[r2SCAN+DMFT at 600 K with a fixed double counting] Mo2C in Pbcn: magnetic ions' share of the states at the poorer edge of the gap by DMFT, taken as 0 if there is no gap or a wide band sets it = 0.00 %